First-principles data

α-cristobalite SiO2(101) slab bearing 4.9 single silanols (≡Si-OH) per square nanometer of surface, band of the Si-O stretch of OH bonded to Si (mixed with the motion of the slab's own bonds; bend of OH bonded to Si; the higher in wavenumber of 2 such; 2 modes per cell) at the reacting site after the step O-H* + SiMe3(NEt2) → O-SiMe2(NEt2)* + CH4, lateral cell size 1.6 nm² | rev-vdW-DF2 (remark: such values missed their lab check in r2SCAN+rVV10; the product may have lower forms) | harmonic wavenumber (intensity-weighted mean) 946 cm-1